Task: estimate the HSE06 result for TiIn3 (I4/mmm).
Answer: density of states N(E) averaged over approximately E_F ± 0.4 eV 0.392 states/eV per atom

Q: What does vdW-DF2 give for W6Mo3Cr3C7N5 (P1, No. 1) (remark: doubtful: it includes the strain energy of another functional's geometry)?
A: The enthalpy of formation is 0.00 eV atom⁻¹.

Q: What does r²SCAN+rVV10 give for the (010) surface of Y2CrMoCSi2 (Cm) (9.3 Å film)?
A: The theoretical bandgap is 0.00 eV.

Task: estimate the PBEsol result for the (010) surface of Nb3B4 (Immm, No. 71) (t_film = 4.9 Å).
Answer: work function 4.41 eV
In experiments on Nb3B4 (Immm), the work function is 3.89 eV (298 K).